formula & symmetry & theory & remark & formation energy per atom [eV/atom] \\
\hline
CuMnCl$_{4}$ & Cmmm, No. 65 & GGA-PBE & doubtful: it relaxed to a cell whose proportions differ from the given one's by over 8% & -0.88 \\